Calculated properties

- a-HfO2 (6.7 OH/nm²), reaction O-H* + HfCp(OMe)3 → O-Hf(C5H5)(OMe)2* + MeOH (HfCp(OMe)3 = (cyclopentadienyl)trimethoxohafnium) at a full inhibitor layer of acetic acid (bound by AcOH + OH* → C2H3O2* + H2O; 6.7 per nm²), less one molecule per cell,, 1.19 nm² cell: r²SCAN+rVV10 (remark: not checked against measurements; one patch of a glass that a learned potential made; other bonds change too) net reaction energy with reactants and products at infinite separation -0.32 eV
- clean TiN(100) surface, trihydrido(trimethylamine)aluminium adsorbed, 1.16 nm² cell: transition-state theory on r²SCAN+rVV10 (remark: not checked against measurements; its electronic state is in doubt) activation energy of non-dissociative desorption at 250 °C (Arrhenius) 1.99 eV, log10 A (s⁻¹), molecular desorption, 250 °C 17.8, log10 of the first-order rate constant for molecular desorption in s⁻¹ at 150 °C -6.0, log10 of the first-order rate constant for molecular desorption in s⁻¹ at 250 °C -1.4, log10 of the first-order rate constant for molecular desorption in s⁻¹ at 350 °C 1.7, log10 of the first-order rate constant for molecular desorption in s⁻¹ at 450 °C 3.9